Calculated properties

Task: estimate the rVV10 result for Hg3As2I2 (P-1, triclinic) (using the Hg3Sb2I2 cell parameters) (remark: doubtful: it relaxed to a cell whose proportions differ from the given one's by over 8%; without LO-TO splitting).
Answer: highest phonon wavenumber at q = 0 (without LO–TO splitting) 197 cm⁻¹

Q: What does SevenNet-l3i5 (machine-learned potential) give for LaHfPt2Ge2 (P-3m1, trigonal) (remark: without LO-TO splitting)?
A: The highest phonon wavenumber at q = 0 (without LO–TO splitting) is 207 cm⁻¹.